Calculated properties

When V_{O}-V_{O} in bixbyite Y2O3 (charge +1, spin 1/2, about C2 symmetry, nucleus: Y with 5 O at 2.18 to 2.30 Å, 3.62 Å from the atom with the most spin, mean of 2 alike) is calculated with DD-PBE0 on HSE06 geometries (remark: hardly checked against measurements for such a metal; the orbital term is left out, and may be large; the isotropic part lacks core polarization), the A_iso(⁸⁹Y) is -27.2 MHz and the axial component b of the ⁸⁹Y hyperfine tensor (where A∥ = a + 2b) is -4.62 MHz.